Simulation summary

* orthorhombic Li2MgBr4 (space group Cmmm): DFT-HSE06 calculated band gap 5.8 eV
* CdAl2Se4 (space group Pmm2): DFT-r2SCAN density 4.36 g/cm³, energy above competing phases 70 meV/atom, cohesive energy 3.53 eV/atom; vs lab value: CdAl2Se4 (defect chalcopyrite, I-4): density 4.54 g/cm³